First-principles data

gas-phase reaction AsH2(vinyl) → AsH2 + vinyl by PBE0-D3(BJ) -> d(As-C) to the leaving ligand in the reactant 1.943 angstrom, total Wiberg-Mayer bond order to the leaving ligand 0.99, compliance-based force constant of the bond that breaks 265 N/m, net Bader charge on the leaving group in the reactant -0.31 e, non-ZPE-corrected dissociation energy to fragments in their unrelaxed geometries 325 kJ/mol